First-principles data

A surface Si atom (bonded to 3 O, and to Cl of the adsorbate; 2.3 Å below the adsorbate-free surface's top heavy atom) beside reacted Cl2 (split into CH3Cl (with CH3 from the slab, with no bond to the surface) and Cl (on Si)) on α-cristobalite SiO2(101) with 4.9 Si-CH3 per nm² (coverage 0.61 per nm²) was studied in r2SCAN+rVV10 (remark: other products may be lower), where its shortest bond length Si-O equals 1.60 Å, its longest bond length Si-O equals 1.61 Å and its bond length Si-Cl (to the adsorbate) equals 2.05 Å.